Simulation summary

SnZnO2 in P4mm, at 4 GPa by HSE06@PBE -> computed E_gap 1.4 eV
ordered W0.375Mo0.625N in Cm by DFT-r2SCAN -> average volume per atom 10 Å3/atom
ordered CdSe0.25Te0.75 in R3m by PET-MAD-S 1.6+D3(BJ) (machine-learned potential) -> formation energy -0.6 eV/atom
Ba2SnPbO6 in Fm-3m, +1% biaxial strain in the (001) plane by DFT-PBE -> computed E_gap 0.0 eV
rock-salt cadmium selenide by MACE-MPA-0 (machine-learned potential) -> incompressibility 57 GPa [measured: bulk modulus 74 GPa (6-coordinate, high-pressure phase)]
Sc2BiAl3O9 in Cmmm by DFT-PBE -> average volume per atom 10 Å3/atom
MgCd5Te6 in P3m1 by DFT-PBEsol -> average volume per atom 34 Å3/atom
WMo5 in P2/m, -0.5% uniaxial strain along [100] by DFT-PBEsol -> computed E_gap 0.0 eV
GeBi3SbS7 in P3m1, -1% biaxial strain in the (0001) plane by rev-vdW-DF2 -> m_e* 0.23 m_e
Sr2CoGa3 in P63/mmc by DFT-PBE -> net magnetization 0.1 Bohr magnetons per atom
ReMoO6 in P4/mmm, +2% biaxial strain in the (001) plane by DFT-PBEsol -> near-Fermi-level density of states (DOS, window half-width ≈ 0.2 eV) 0.165 states/eV per atom, average in-plane normal stress (+ tensile, − compressive) 11.81 GPa
Pb2TiSnO6 in Pmm2 by SevenNet-l3i5 (machine-learned potential) -> lowest ω_opt(Γ) (< 0 if imaginary) -64.92 cm⁻¹